With DFT (LDA), we obtain for the (100) surface plane of orthorhombic Sr3SiCl2 (space group Immm) (12.2-Å-thick slab) an electron affinity of 2.7 eV.
With DFT-HSE06, we obtain for a (010) slab of Al5P3As2 (≈8-Å-thick layer, film plane {110} in the underlying cubic frame, outermost As exchanged for N) an electron affinity of 3.6 eV.
Calculations on the (100) surface plane of tetragonal Hg4MgSTe4 (space group I-4m2) (4.5-Å-thick slab) with DFT-PBEsol yield an electron affinity of 4.4 eV.
Calculations on the (010) surface plane of monoclinic TiIn2F6 (space group C2/m) (3.8-Å-thick slab) with HSEsol yield an electron affinity of 3.6 eV.
With MGGAC, we obtain for the (110) surface plane of monoclinic Fr5Br2I3 (space group C2/m) (10.1-Å-thick slab) an electron affinity of 0.8 eV.
Calculations on the (010) surface plane of monoclinic In5N2P3 (space group Cm) (5.8-Å-thick slab) with DFT-HSE06 yield an electron affinity of 4.1 eV.
With TM, we obtain for a (100) slab of TiZnBaSe4 (film thickness ~12 Å, plane indexed on the ordered lattice) an electron affinity of 4.1 eV.
Calculations on the (100) surface plane of tetragonal Hg3BeS4 (space group I-42m) (11.2-Å-thick slab) with DFT-PBEsol yield an electron affinity of 5.5 eV.
Calculations on the (110) surface plane of orthorhombic Hg2CdSe2Te (space group Cmc2_1) (6.6-Å-thick slab) with DFT-PBEsol yield an electron affinity of 4.2 eV.
Calculations on the (101) surface plane of tetragonal AlGaSrSe4 (space group P4/nbm) (12.0-Å-thick slab) with HSE12 yield an electron affinity of 3.4 eV.
With MS-PBEl, we obtain for the (010) surface plane of monoclinic cobalt pyrophosphate (space group P2_1/c) (14.5-Å-thick slab) (remark: not the ground state) an electron affinity of 4.5 eV.
With optPBE-vdW, we obtain for the (100) surface plane of tetragonal actinium oxychloride (space group P4/nmm) (6.3-Å-thick slab) an electron affinity of 2.1 eV.